| Compound | System | Functional | Remark | Segregation energy from a substitutional site in bulk RuAl (negative if bound) (most stable site) [eV] |
|---|---|---|---|---|
| Mn_Al at the Σ3 (112)[1-10] STGB in CsCl-type RuAl | 0.87 nm² per solute atom | RPBE | not checked against measurements | -0.12 |